Computed values

Within PBE, Pt5B4 [Cmcm] is found to have a ρ_calc of 13.26 g/cc, an energy relative to competing phases of 84 meV atom⁻¹, a cohesive energy of 5.98 eV per atom and a total DOS at the Fermi energy of 0.20 per eV per atom.

Within PBE, Al2CaSiO6 [C2] is found to have a cell volume per atom of 10.9 Å^3/atom.

Within r2SCAN+U, VCrO3 [R3c] (remark: the magnetic order is undecided) is found to have a maximum local magnetic moment of 2.39 μ_B, a μ_0M of 0.00 T and a lowest energy among non-FM spin configurations, referenced to FM of -29 meV per magnetic atom.

Within HSE06+D3, Bi2Ag2CaSr [P3m1] is found to have a heat of formation of -0.73 eV per atom.